At the DD-PBE0 on HSE06 geometries level, Ga-site Au in GaN (charge 0, spin 1, about Cs symmetry, nucleus: Ga with 4 N at 1.94 to 1.95 Å, 3.23 Å from the atom with the most spin) (remark: the ground state is unsure) shows an e²qQ/h for ⁶⁹Ga of 6.67 MHz and a spin density integrated over the atom's Voronoi cell of 0.002 electrons.

According to PBEsol on HSE06 geometries, Ga-site Ti adjacent to Ga-site Li in monoclinic Ga₂O₃ (charge +1, spin 1, on the Ga site with 4 O at a mean 1.84 Å and the Ga site with 6 O at a mean 2.00 Å, about C1 symmetry, nucleus: Ga with 4 O at 1.82 to 1.89 Å, 1.89 Å from the atom with the most spin) (remark: the sign means little, as η is near 1) has an e²qQ/h for ⁶⁹Ga of 18.2 MHz.